Calculated properties

HISS run on Si vacancy with added H near the interface of SiO2 on Si0.75Ge0.25(001) strained to Si, 3.5 Å deep in Si0.75Ge0.25, measured from interface 1 (remark: one site in one model; a nearby site is lower; the defect moves or rebonds away from this site; the same calculation in HSE06 missed its lab check) finished: E(0/-1) − EV, with EV of Si0.75Ge0.25 = 0.64 eV
ωB97M-V/C-PCM//B3LYP-D4 run on the aqueous cleavage of the Al-N bond of Al(OH)2(H2O)-NHAl(OH)2(H2O) (a cluster model of AlN) by H2O2 (keeping its O-O bond), 3 further explicit waters, etchant at 1 mol/L, a path on which the metal first binds the new group (remark: this method missed its lab check; includes the metal's uptake of water; the metal may hold too few waters; forms with a further bridge, which can be much lower, were left out) finished: ΔG(separated reactants → reactant complex) at 25 °C = -23.4 kJ/mol, Gibbs activation energy ΔG‡ of TS1 measured from the separate reactants (2 H transfers with formation of the Al-O bond, 25 °C) = 24.0 kJ/mol, G_rel of the intermediate after coordination of a new non-water ligand to the metal and before bond cleavage (25 °C, reference: separated reactants) = -11.4 kJ/mol, ΔG(TS2, Al–N cleavage + H transfer) vs. separated reactants at 25 °C = 39.6 kJ/mol, Gibbs energy ΔG of the post-reactive complex relative to the reactants at infinite separation (25 °C) = -58.5 kJ/mol
PBE0-D3(BJ)//ωB97X-D3(BJ) run on gas-phase dissociation MnCp(CO)(NH3) → Mn(CO)(NH3) + Cp (remark: not checked against measurements; a ground state's spin is unsure) finished: bond dissociation energy at 0 K = 3.28 eV
rev-vdW-DF2 run on AlI2 adsorbed on the (100) facet of NiAl with Al as the terminating layer (remark: an adsorbate has partly split; some starts fell apart, so it may be short-lived) finished: work function change upon adsorption at one adsorbate per 1.0 nm² = 0.15 eV, highest harmonic vibrational frequency of the adsorbate = 245 cm⁻¹
r²SCAN+rVV10 run on SiHCl3 adsorbed on bare hexagonal La2O3(0001), coverage 0.83 per nm², intact (remark: at best metastable, as a reacted form is lower in r2SCAN+rVV10) finished: d_min(Cl_ads-La_surf) = 2.98 Å, d_min(H_ads-La_surf) = 2.50 Å, d_min(Si_ads-O_surf) = 1.71 Å, largest change in d(Si–Cl) from the free to the adsorbed molecule = 0.132 Å, largest change in d(Si–H) from the free to the adsorbed molecule = 0.047 Å
HSE06 run on monoclinic HfO2 (space group P21/c), Sc on Hf's site next to interstitial Cu, net spin 0 μB at charge 0 and 1 μB at charge -1, in a metastable form at charge 0 (remark: one charge is never the lowest (negative U); such energies were too low in their lab check) finished: vertical photoionisation energy for electron release from charge state -1 = 1.81 eV
r2SCAN run on rutile germanium(IV) oxide, (Ga_Ge–V_O) defect complex, lowest-energy configuration for each charge state (remark: not checked against measurements) finished: lowest eigenvalue of the elastic dipole tensor in charge state -1, with the Fermi level at the VBM (positive for lattice expansion) = 0.2 eV, intermediate principal value of the force dipole tensor (elastic dipole, positive for dilation of the crystal) in the -1 charge state, EF at the valence band top = 5.5 eV, maximum eigenvalue of the elastic dipole tensor Pij for q = -1 and EF = E_VBM (positive = expansive) = 8.9 eV
r²SCAN with HSE06 band edges run on YAG (yttrium aluminium garnet) (space group Ia-3d), Fe_Y defect (remark: a further charge may be stable; this method missed its lab check) finished: maximum stable charge state = 1 e
r2SCAN run on bixbyite diindium trioxide (space group Ia-3), (Hf_In–N_O) defect complex, lowest-energy configuration for each charge state (remark: not checked against measurements) finished: lowest principal elastic dipole moment at charge 0 (positive sign: defect expands the lattice) = -0.3 eV, intermediate principal elastic dipole component, charge 0 (sign convention: positive = expansive) = 0.1 eV, maximum eigenvalue of the elastic dipole tensor Pij for q = 0 (positive = expansive) = 1.2 eV
DLPNO-CCSD(T)/CBS//B3LYP-D4 plus ωB97M-V/SMD solvation with no outer waters run on aqueous-phase association [Sb(H3SiO4)(OH)2] + H4SiO4 ⇌ [Sb(H3SiO4)2(OH)(H2O)], ligand, in any protonation state: silicate (remark: not checked against measurements, and ωB97M-V/SMD's mean absolute error on binding constants is 9.3 log units) finished: log K at 25 °C = -2.0
HSE06 run on beta-gallium sesquioxide, (S_O–Zn_Ga) defect complex, lowest-energy configuration for each charge state (remark: not checked against measurements) finished: relaxation volume at charge +1, Fermi level at the top of the valence band = 12.6 Å3, trace of the relaxation volume tensor for q = +1, EF at the CBM = 20.0 Å3, strain derivative of the defect formation energy, dE_f/dε, for biaxial tension in the (001) plane, q = +1, EF at the VBM = -139 meV/%, strain derivative of the defect formation energy under uniaxial tension along [100], charge state +1, Fermi level at the VBM = 16 meV/%
r2SCAN run on Rh solute at the Σ5(210)[001] STGB in bcc Mo, solute coverage of one atom per 0.89 nm² (remark: this method missed its lab check) finished: ΔE_seg for the most stable segregation site, bulk Mo substitutional reference (negative = attractive) = -1.20 eV
RPBE on rescaled r²SCAN geometries run on added helium atom in amorphous WSi2, in one cell, at the most stable site, with nearby atoms Si 2.41, Si 2.53, Si 2.55, Si 2.69, Si 2.70, Si 2.71, W 2.95, W 3.05, W 3.32, W 3.44, W 3.50 Å away, without zero-point energy (remark: not checked against measurements; a most stable site has a host atom moved to another place, and a lower one may have been missed; a learned potential made the glass) finished: E_sol at the most favorable site per atom, from gaseous He = 1.38 eV
HSE06 run on Si vacancy (V_Si) near the SiO2/4H-SiC(1-100) interface, 0.2 Å into 4H-SiC from interface 2, site bonded to 3 C + 1 O (remark: one site in one model; one charge is only metastable; this method missed its lab check) finished: Franck–Condon level for -3 → -4 above the valence band top of 4H-SiC = 4.06 eV, energy gained by relaxing the defect in charge state -4 from the geometry of charge state -3 = 0.36 eV, Franck–Condon level for -4 → -3 above the valence band top of 4H-SiC = 3.30 eV, energy gained by relaxing the defect in charge state -3 from the geometry of charge state -4 = 0.41 eV, configuration coordinate displacement ΔQ for the -3/-4 transition = 1.1 amu^½ Å
optB86b-vdW on r²SCAN geometries run on hexagonal molybdenum monocarbide (space group P-6m2), dissolved In, chemical-potential range limited by precipitation of the pure elements or by vacancies forming spontaneously, without other compounds as competing phases (remark: the same calculation in r2SCAN missed its lab check; this route is in doubt) finished: Q (V_Mo mechanism, equilibrium, Mo-rich, from the most stable site) = 8.88 eV, equilibrium activation energy for diffusion by the C vacancy mechanism, relative to its most stable site (Mo-rich limit) = 7.18 eV, equilibrium activation energy for diffusion by the Mo vacancy mechanism, relative to its most stable site (C-rich limit) = 8.43 eV, Q (V_C mechanism, equilibrium, C-rich, from the most stable site) = 8.53 eV
r²SCAN+rVV10 run on a-SiO2 surface at a coverage of 4.1 OH/nm², band of the twist of CH2 bonded to C and N (mixed with the wag of CH2 bonded to C and N; one mode per cell) at the reacting site after the step (O)2Hf(NEtMe)2* + H2O → (O)2Hf(NEtMe)(OH)* + HNEtMe (earlier: Hf(NEtMe)4 binds at O-H and loses NEtMe as HNEtMe, then the grafted group loses NEtMe as HNEtMe to another O-H), supercell cross-section 1.5 nm² (remark: such values missed their lab check in r2SCAN+rVV10; one small patch, and a learned potential made the glass; the product may have lower forms) finished: vibrational frequency in the harmonic approximation = 1338 cm⁻¹
r2SCAN run on a-Ga-Zn-O (cation ratio Ga:Zn = 1:1), Zn atom (neighbours O at 1.94, 1.95 and 2.13 Å; H at 1.64 Å; nearest metal Ga at 2.99 Å; 1.64 Å from the defect) at interstitial H (charge -1; as H on metal; nearest metals Zn at 1.6 Å, Zn at 1.6 Å, Ga at 2.7 Å, Ga at 3.0 Å and Ga at 3.4 Å) (remark: such values missed their lab check; a learned potential made the glass; usually not the lowest form at this charge; includes a lasting rearrangement of the glass) finished: ⁶⁷Zn quadrupole coupling C_Q (eQV_zz/h) = 18.6 MHz, EFG asymmetry parameter η = 0.69
RPBE run on Co replacing Si at the Ti-terminated TiN(111)/C54 TiSi2(001) coincidence interface, one solute atom per 1.38 nm², matched at 7:19 surface cells, rotated by 4.2°, TiN strained by -3.1% and -3.6%, with a the shortest axis and c the longest (remark: not checked against measurements; an idealized interface, with no sites tried inside the TiN; may depend strongly on the coverage; the host has moments that may be an artifact; the interface was relaxed in a higher electronic state; the solute relaxes over 1 Å off that site) finished: energy change on moving the solute from a substitutional site in bulk TiSi2 to the most stable segregation site = -1.69 eV
r2SCAN run on Sn-doped GaP (F-43m, 7.7×10²⁰ cm⁻³, 3.12% of Ga sites substituted), periodic dopants in charge state q = 0, undoped lattice parameters from r2SCAN, w/o SOC (remark: the same calculation in HSE06 missed its lab check) finished: computed doping-induced band gap change between the host-like band edges = -0.040 eV
RPBE run on tetragonal tantalum trialuminide (space group I4/mmm), D0₂₂, (110)[1-11] shear, other stress components relaxed finished: true shear stress at a shear strain of 1.4% = 1.27 GPa, true shear stress at a shear strain of 3.5% = 3.15 GPa, true shear stress at a shear strain of 7% = 6.13 GPa, true shear stress at a shear strain of 10.5% = 8.72 GPa, true shear stress at a shear strain of 14% = 10.6 GPa, true shear stress at a shear strain of 17.5% = 12.0 GPa
PBEsol on HSE06 geometries run on HfZrO4 (space group Pc), Sc on Hf's site next to interstitial H, polar orthorhombic phase, Hf and Zr in alternate (001) planes, charge -1, spin 1/2, about C1 symmetry, nucleus: Sc with 7 O at 2.10 to 2.32 Å and 1 H at 2.36 Å, part of the defect, 3.77 Å from the atom with the most spin (remark: transition-metal guests' couplings missed their lab check; this charge is never the stable one) finished: Fermi contact hyperfine coupling of ⁴⁵Sc = -2.99 MHz, anisotropic hyperfine constant b of ⁴⁵Sc (A∥ = a + 2b) = -0.45 MHz
r²SCAN+rVV10 run on clean Si(001)-2×1, band of the antisymmetric Si-H stretch of SiH2 bonded to Cl and Ge (one mode per cell) at the reacting site after the step SiH3Cl(g) → SiH2Cl* + H* (at neighbouring atoms of two dimers in one row (bare Si and bare Ge)), 2.4 nm² cell (remark: the product may have lower forms) finished: mean length of the bonds involved in the stretch = 1.481 Å, axial component of the bond's Cartesian interatomic force constant = 17.1 eV/Å²
r²SCAN+rVV10 run on OSG network (SiCOH) of composition Si30C10O55H30 with a third as many CH3 groups as silicon atoms, reaction Si-O + H2S → Si-SH + H-O of one molecule with one Si-O bond, site selected as typical, Si–O distance 1.62 Å, first shell of 4 O for the attacked Si and 2 Si for the leaving O, Si–O–Si = 136° (remark: barely checked against measurements; the glass is a bond-switching model; probably about 0.2 eV too low, to judge by coupled cluster on molecules; the highest of 2 saddles) finished: transition state energy ETS (referenced to the free gas and pristine glass) = 1.85 eV, energy barrier relative to the most stable pre-reaction complex at the bond = 2.28 eV
harmonic transition-state theory on rev-vdW-DF2 run on the reaction Ru(C2H5)Cp(CO)2* → Ru(C2H4)Cp(CO)2* + H* on Ru(10-15) precovered with 11.8 H per nm², 1.69 nm² cell (remark: this method missed its lab check on clean surfaces' barriers; the barrier may be too high, as the path starts above the reactants' lowest state; may be too fast, as any rise to the separated fragments isn't counted) finished: log10 of the forward rate constant in s⁻¹ at 200 °C = -0.4, log10 of the forward rate constant in s⁻¹ at 300 °C = 1.8, log10 of the forward rate constant in s⁻¹ at 400 °C = 3.4, log10(sr) at 300 °C, with sr the reactive sticking coefficient without blocking by the layer = -0.1